Simulation summary

## magnesium indium telluride (MgIn2Te4) (space group P-42m)
r2SCAN+rVV10 results
in-plane electron effective mass m*ab: 0.16 m₀
conduction-band effective mass along c: 0.21 m₀

## C20H14O2S2 (space group C2/c)
r2SCAN+rVV10 results
electron effective mass me* along the a direction: 5.9 m₀
effective electron mass in the b direction: 9.1 m₀
conduction-band effective mass normal to the (001) plane: 28 m₀

## AgRuF7 (space group P21/c)
r2SCAN+rVV10 results
effective electron mass in the b direction: 0.98 m₀

## Rb4MnSbCl12 (space group P4/mmm)
r2SCAN+U+rVV10 results
in-plane electron effective mass m*ab: 1.1 m₀
conduction-band effective mass along c: 2.0 m₀

## NaSrLaH6 (space group P3)
DFT (r2SCAN) results
in-plane electron effective mass m*ab: 1.3 m₀
conduction-band effective mass along c: 0.76 m₀

## Ca2PuO4 (space group Pbam)
DFT (r2SCAN) results
conduction-band effective mass along c: 8.5 m₀
effective electron mass in the b direction: 18 m₀
electron effective mass me* along the a direction: 43 m₀

## C14H15NO2S (space group P-1)
r2SCAN+rVV10 results
electron m* at 14° relative to [110]: 5.1 m₀
electron m* at 15° relative to [1−10]: 7.9 m₀
conduction-band effective mass at 4° from the normal to the (001) plane: 38 m₀

## Th4UO10 (space group R-3m)
r2SCAN+U results
in-plane electron effective mass m*ab: 3.7 m₀

## PaO(PO4) (space group C2/c)
DFT (r2SCAN) results
conduction-band effective mass along c: 13 m₀

## C4H4N6O4 (space group P21/c)
r2SCAN+rVV10 results
electron effective mass along a direction 7° from [100]: 2.2 m₀
effective electron mass in the b direction: 3.6 m₀
conduction-band effective mass at 7° from the normal to the (001) plane: 5.4 m₀

## C3H5KO4 (space group P21/c)
r2SCAN+rVV10 results
effective electron mass in the b direction: 3.8 m₀
electron effective mass along a direction 25° from [100]: 4.0 m₀
electron m* at 15° relative to [101]: 10 m₀

## CsBr2 (space group I4/mmm)
r2SCAN+rVV10 results
in-plane electron effective mass m*ab: 7.9 m₀
conduction-band effective mass along c: 0.56 m₀

## Cs2Ag2ZrSe4 (space group C222)
r2SCAN+rVV10 results
electron effective mass me* along the a direction: 0.49 m₀
conduction-band effective mass along c: 0.72 m₀
effective electron mass in the b direction: 0.75 m₀

## La3Y5O12 (space group P1)
DFT (r2SCAN) results
electron m* at 19° relative to [011]: 0.65 m₀
electron m* at 20° relative to [110]: 0.66 m₀
electron m* at 6° relative to [101]: 0.69 m₀

## CuIrS2 (space group C2/m)
DFT (r2SCAN) results
electron m* at 13° relative to [10−1]: 0.41 m₀
effective electron mass in the b direction: 0.53 m₀
electron m* at 24° relative to [101]: 0.68 m₀

## Sr2ScNbO6 (space group C2/m)
DFT (r2SCAN) results
effective electron mass in the b direction: 0.52 m₀
conduction-band effective mass along c: 0.62 m₀
me* (⊥ bc): 6.6 m₀

## Tl2PbHgCl6 (space group R3)
r2SCAN+rVV10 results
in-plane electron effective mass m*ab: 0.44 m₀
conduction-band effective mass along c: 0.54 m₀

## RbSnPS4 (space group P21/m)
r2SCAN+rVV10 results
electron effective mass me* along the a direction: 0.54 m₀
effective electron mass in the b direction: 0.61 m₀
conduction-band effective mass normal to the (001) plane: 1.0 m₀

## ZnNiSnO(PO4)2 (space group Pnma)
r2SCAN+U results
effective electron mass in the b direction: 0.39 m₀
electron effective mass me* along the a direction: 0.50 m₀
conduction-band effective mass along c: 0.55 m₀

## MgCl2·2H2O (space group C2/m)
r2SCAN+rVV10 results
conduction-band effective mass 38° off the bc-plane normal: 0.40 m₀
effective electron mass in the b direction: 0.40 m₀
electron m* at 38° relative to the c axis: 0.46 m₀

## Co9FeO20 (space group P-1)
r2SCAN+U+rVV10 results
electron effective mass along a direction 3° from [100]: 12 m₀

## Ba6Sb3As (space group P21/c)
r2SCAN+rVV10 results
electron effective mass along a direction 14° from [100]: 0.28 m₀
electron effective mass perpendicular to that direction: 0.34 m₀

## Cs3Cu5O4 (space group P21/c)
DFT (r2SCAN) results
effective electron mass in the b direction: 0.87 m₀
electron m* at 7° relative to [101]: 1.7 m₀
electron m* at 14° relative to [10−1]: 2.6 m₀

## titanium trichloride (TiCl3) (space group P31)
r2SCAN+U+rVV10 results
in-plane electron effective mass m*ab: 9.8 m₀

## Sc2VO4(AsO4) (space group I-4m2)
DFT (r2SCAN) results
in-plane electron effective mass m*ab: 1.8 m₀
conduction-band effective mass along c: 2.5 m₀

## Cu2MgSe2 (space group Pnnm)
DFT (r2SCAN) results
electron effective mass me* along the a direction: 0.078 m₀
conduction-band effective mass along c: 0.089 m₀
effective electron mass in the b direction: 0.091 m₀

## Rb2V3F8 (space group C2/m)
r2SCAN+U results
effective electron mass in the b direction: 0.57 m₀
electron m* at 6° relative to the c axis: 0.59 m₀
conduction-band effective mass 6° off the bc-plane normal: 0.66 m₀

## C9H10ClF2NPd (space group P-1)
r2SCAN+rVV10 results
electron effective mass at 7° from the normal to the ac plane: 4.3 m₀
electron effective mass along a direction 13° from [100]: 12 m₀

## BaSn2GeBr8 (space group P2/m)
r2SCAN+rVV10 results
effective electron mass in the b direction: 0.42 m₀
electron m* at 9° relative to the c axis: 0.71 m₀
conduction-band effective mass 9° off the bc-plane normal: 1.9 m₀

## Na2AgU2Se6 (space group C2/m)
r2SCAN+rVV10 results
effective electron mass in the b direction: 1.4 m₀
electron effective mass me* along the a direction: 3.4 m₀

## Rb2Yb2SbAs (space group P4mm)
r2SCAN+rVV10 results
in-plane electron effective mass m*ab: 1.2 m₀
conduction-band effective mass along c: 0.46 m₀

## Mn4(PO4)3 (space group Cc)
r2SCAN+U results
effective electron mass in the b direction: 1.2 m₀
conduction-band effective mass along c: 1.2 m₀